DFT results

r2SCAN meta-GGA gives the (001) surface of KHfO3 in C2/c (8.3 Å film) a conduction band minimum below the vacuum level of 2.0 eV.
DFT (PBEsol) gives the (100) SrAgTeF surface in P4/nmm, #129 (slab thickness = 8.6 Å) a conduction band minimum below the vacuum level of 2.5 eV.
r2SCAN meta-GGA predicts that the (11-20) CaCuSb surface in P6_3/mmc, #194 (slab thickness = 6.6 Å) has a conduction band minimum below the vacuum level of 3.6 eV.
HSE06 hybrid DFT predicts that the (11-20) surface of BaCoF6 in R-3m (3.6 Å film) has a conduction band minimum below the vacuum level of 6.9 eV.
r2SCAN+D4 gives the (010) InGa3N3As surface in Cm, #8 (slab thickness = 5.2 Å) a conduction band minimum below the vacuum level of 4.6 eV.
BEEF-vdW gives the (010) surface of NiSiSe in Pca21 (11.4 Å film) a conduction band minimum below the vacuum level of 5.3 eV.
BEEF-vdW gives the (010) ordered In0.2Ga0.8As surface in Cm, #8 (slab thickness = 8.1 Å) a conduction band minimum below the vacuum level of 4.1 eV.
HISS predicts that the (11-20) ordered BaCd0.5Zn0.5OS surface in P3m1, #156 (slab thickness = 8.2 Å) has a conduction band minimum below the vacuum level of 1.6 eV.
vdW-DF-C09 predicts that the (10-11) Hf2CN4 surface in P-3m1, #164 (slab thickness = 8.5 Å) has a conduction band minimum below the vacuum level of 2.9 eV.
HSE12 predicts that the (110) surface plane of LiCN (lithium cyanide) in Pnma, #62 (slab thickness = 10.1 Å) has a conduction band minimum below the vacuum level of 1.2 eV.
HSE06 hybrid DFT gives the (10-10) Cd6S2Se3Te surface in P31m, #157 (slab thickness = 6.4 Å) a conduction band minimum below the vacuum level of 3.6 eV.
r2SCAN meta-GGA gives the (010) surface of In3GaP3Sb in Amm2 (12.5 Å film) a conduction band minimum below the vacuum level of 4.2 eV.
r2SCAN meta-GGA predicts that the (010) Na2PtS2 surface in Immm, #71 (slab thickness = 16.5 Å) has a conduction band minimum below the vacuum level of 4.7 eV.
HISS gives the (110) ordered AlP0.5As0.5 surface in I-42d, #122 (slab thickness = 7.9 Å) a conduction band minimum below the vacuum level of 4.1 eV.
DFT (PBEsol) predicts that the (11-20) surface of Ca2SF2 in P-3m1 (9.7 Å film) has a conduction band minimum below the vacuum level of 1.5 eV.
r2SCAN meta-GGA gives the (11-20) ordered Hg0.5Zn0.5Se0.25Te0.75 surface in P3m1, #156 (slab thickness = 6.6 Å) a conduction band minimum below the vacuum level of 3.9 eV.
r2SCAN meta-GGA predicts that the (100) ordered Hg0.8Zn0.2S surface in I-4m2, #119 (slab thickness = 6.1 Å) has a conduction band minimum below the vacuum level of 4.5 eV.
DFT-LDA gives the (110) chalcopyrite silver indium selenide surface in I-42d, #122 (slab thickness = 10.7 Å) a conduction band minimum below the vacuum level of 5.0 eV.
vdW-DF3-opt2 predicts that the (311) surface plane of CaF2 (calcium fluoride) in Fm-3m, #225 (slab thickness = 11.4 Å) has a conduction band minimum below the vacuum level of 2.0 eV.
DFT-LDA gives the (010) surface plane of K2W2O7 (potassium ditungstate) in P2_1/c, #14 (slab thickness = 6.9 Å) a conduction band minimum below the vacuum level of 3.8 eV.
HISS gives the (11-20) surface of SrCoSeO6 in P312 (7.3 Å film) (remark: doubtful: this k-mesh is coarse for a metal) a conduction band minimum below the vacuum level of 4.9 eV.
HSEsol predicts that the (110) half-Heusler ThRhSb surface (slab thickness = 11.7 Å) has a conduction band minimum below the vacuum level of 3.3 eV.
r2SCAN+D3(BJ)-ATM predicts that the (010) Rb2AgCl7 surface in C2/m, #12 (slab thickness = 10.3 Å) has a conduction band minimum below the vacuum level of 6.3 eV.
r2SCAN meta-GGA predicts that the (100) Rb2CuAuCl6 surface in I4/mmm, #139 (slab thickness = 10.5 Å) has a conduction band minimum below the vacuum level of 5.5 eV.
SOGGA predicts that the (11-20) CaZrP2 surface in R3m, #160 (slab thickness = 5.7 Å) has a conduction band minimum below the vacuum level of 3.9 eV.
HLE17 gives the (010) surface of BeZnS2 in Pmn21 (7.2 Å film) a conduction band minimum below the vacuum level of 3.4 eV.
HISS predicts that the (11-20) MgPb3S4 surface in R-3m, #166 (slab thickness = 6.1 Å) has a conduction band minimum below the vacuum level of 4.2 eV.
DFT (PBEsol) gives the (010) NbFeGe surface in Pnma, #62 (slab thickness = 3.8 Å) a conduction band minimum below the vacuum level of 4.5 eV.
r2SCAN meta-GGA gives the (100) BaSr2RhO5 surface in Immm, #71 (slab thickness = 3.8 Å) a conduction band minimum below the vacuum level of 2.5 eV.
r2SCAN meta-GGA gives the (11-20) surface of SrCaAg2As2 in P-3m1 (4.5 Å film) a conduction band minimum below the vacuum level of 3.1 eV.
HSE06@PBE gives a 2D sheet of ordered Sb2Se2.5S0.5 (remark: doubtful) a conduction band minimum below the vacuum level of 4.2 eV.
r2SCAN+rVV10 predicts that the (11-20) YScCSe surface in R3m, #160 (slab thickness = 8.9 Å) has a conduction band minimum below the vacuum level of 3.1 eV.